DFT results

Y$_4$As$_2$Se$_3$ [P6$_3$/mmc, No. 194] by r2SCAN+rVV10 -> atomic volume 26.9 Å³/atom
RbInGeCl6 [P-1] by the learned potential PET-MAD, at its own relaxed structure and not DFT's -> equilibrium volume predicted by a machine-learned interatomic potential 32.23 Å³/atom, formation energy ΔE$_f$ with structures relaxed and evaluated by a machine-learned interatomic potential -1.430 eV/atom, machine-learned force field energy above the hull of competing phases at MLFF-optimised geometries 33 meV atom⁻¹
LuAl3O6 [P212121] by r2SCAN -> mass density 6.17 g/cm3, E$_{compound}$ − E$_{competing}$ phases 38 meV atom⁻¹, crystal binding energy relative to isolated atoms 6.65 eV/atom
AgHg$_6$InSi$_4$O$_4$F$_{24}$ [P1, No. 1] by r2SCAN -> mass density 7.02 g/cm3, E$_{compound}$ − E$_{competing}$ phases 42 meV atom⁻¹, crystal binding energy relative to isolated atoms 3.83 eV/atom